First-principles data

Q: What does r²SCAN give for the cesium magnesium zinc arsenide CsMgZn3As3 (space group Pmm2) (remark: without LO-TO splitting)?
A: The highest-frequency Γ mode without LO–TO splitting is 312 1/cm.

Q: What does HSE give for the titanium vanadium silicide Ti2VSi3 (space group Amm2) (remark: without LO-TO splitting)?
A: The highest-frequency Γ mode without LO–TO splitting is 423 1/cm.

Q: What does r²SCAN give for TaNi2Cu (space group Pmmm) (remark: without LO-TO splitting)?
A: The highest-frequency Γ mode without LO–TO splitting is 248 1/cm.

Task: estimate the HSEsol result for BaSrCuO2Se (space group I4/mmm) (remark: without LO-TO splitting).
Answer: highest-frequency Γ mode without LO–TO splitting 498 1/cm